First-principles data

| Formula | Space group | System | Functional | Remark | Result |
|---|---|---|---|---|---|
| monoclinic Ac2MnNiO6 | No. 12 | neutral missing Ni atom (VNi), 40 atoms/cell | r2SCAN | - | net spin magnetic moment per cell 16 μ_B; highest spin moment of any atom 2.701 μ_B |
| La2ScAlO6 | R3 | neutral O interstitial, 30-atom cell, from the pure elements | vdW-DF-C09 | doubtful: it includes the strain energy of another functional's geometry | defect formation enthalpy ΔHf -0.21 eV |
| rhombohedral Pd8AuSn6 | No. 148 | neutral missing Pd atom (VPd) (8-fold site), 30-atom cell, chemical potentials of the pure elements | PBEsol | - | defect formation enthalpy ΔHf 0.97 eV |
| monoclinic AlB3PSb3 | No. 6 | - | HSE06 | - | near-Fermi-level density of states (DOS, window half-width ≈ 0.4 eV) 0.155 states/eV per atom |
| monoclinic Cs2Fe2IBr5 | No. 8 | - | r2SCAN | - | ΔEf -1.34 eV atom⁻¹ |
| NaBaNb2O6 | P4/mmm | Sr substituting for Ba, 16.7% Sr | HSEsol | - | near-Fermi-level density of states (DOS, window half-width ≈ 0.4 eV) 0.140 states/eV per atom |
| (311)-oriented Cu3Au-type PtNi3 surface | - | 4.3 Å slab | PBEsol | - | near-Fermi-level density of states (DOS, window half-width ≈ 0.2 eV) 1.739 states/eV per atom; spin polarization around the Fermi energy -73.79 %; highest spin moment of any atom 0.831 μ_B |
| monoclinic FeAsO4 | No. 5 | neutral missing Fe atom (VFe), 24 atoms/cell | DD-RSH-CAM | - | calculated energy of the lowest unoccupied state relative to the highest occupied state 3.744 eV; net spin magnetic moment per cell 4 μ_B; highest spin moment of any atom 4.288 μ_B |
| (010)-oriented monoclinic Cd2HgSeTe2 surface | No. 8 | 9.0 Å slab | LDA | - | calculated band gap 0.97 eV |
| (001)-oriented tetragonal CaCo4As2 surface | No. 136 | 9.0 Å slab | HISS | doubtful: the cells may be in different spin or electronic states, so their differences needn't come from the stated change | highest spin moment of any atom 2.169 μ_B |
| trigonal MgCu8In3 | No. 156 | Si atom occupying an In lattice site (SiIn) (next to 12 Cu, 3 In and 1 Mg), on 1 of 9 sublattice sites | HSE06 | - | near-Fermi-level density of states (DOS, window half-width ≈ 0.4 eV) 0.177 states/eV per atom |
| tetragonal Y3Au2Ga | No. 123 | Ca atom occupying an Y lattice site (CaY) (next to 4 Au and 4 Ga), on 1 of 12 sublattice sites | PBEsol | - | near-Fermi-level density of states (DOS, window half-width ≈ 0.4 eV) 0.628 states/eV per atom |